## orthorhombic AgFrS(100) slab (Cmcm), slab thickness = 10.7 Å
DFT-LDA results
EA: 2.88 eV

## tetragonal AgBiOSe(101) slab (P4/nmm), slab thickness = 7.3 Å
HSEsol+SOC results
EA: 4.51 eV

## monoclinic Pt<sub>2</sub>S<sub>3</sub>Se (Cm), nanosheet, 1 layer thick
optB88-vdW results
remark: doubtful
EA: 4.82 eV

## orthorhombic HgSeTeZn(010) slab (Pmn2<sub>1</sub>), slab thickness = 8.7 Å
GGA-PBEsol results
EA: 4.04 eV

## Mo<sub>2</sub>SeTe<sub>3</sub>, nanosheet
TASK results
remark: doubtful
EA: 3.34 eV

## orthorhombic AlInS<sub>2</sub>Se (Cmc2<sub>1</sub>), nanosheet, 1 layer thick
r2SCAN+D3(BJ) results
EA: 4.44 eV

## rhombohedral Al<sub>2</sub>As<sub>5</sub>BIn<sub>2</sub>(11-20) slab (R3m), slab thickness = 4.0 Å
TM results
EA: 3.75 eV

## tetragonal Be<sub>2</sub>P<sub>4</sub>SiSn(100) slab (I-4), slab thickness = 10.5 Å
SCAN+rVV10 results
EA: 5.07 eV